An O atom (neighbours In at 2.02 Å (which has 5 O), In at 2.05 Å (5 O), In at 2.17 Å (5 O); 2.24 Å from the defect) at an O vacancy (charge +2; the missing O was bonded to 3 In; nearest metals In at 2.3 Å, In at 2.6 Å, In at 2.7 Å, Ga at 2.8 Å and Ga at 3.1 Å) in non-crystalline InGaZnO$_4$ formed by cooling at 3 kelvin per picosecond was studied in r2SCAN with a full core hole (remark: such values missed their lab check; a learned potential made the glass), where its O K-edge XANES onset shift (same atom, with defect minus without) equals -0.08 eV and its O K-edge NEXAFS centroid shift referenced to the same atom without the defect equals -0.11 eV.